{"compound": "Mg5Hf3", "space_group": "P4/mmm", "method": "DFT (r2SCAN)", "electrons per atom (filled shells, Hf 5d)": 3.2, "band centre from the Fermi level (filled shells, Hf 5d) [eV]": -1.52}